optPBE-vdW gives Nb4Si3GeSe4 [I-42m] (remark: doubtful: the reference from which the result counts may be unsound) an enthalpy of mixing ΔH_mix from the P4/nmm end members NbSiSe and NbGeSe of -0.183 meV per atom.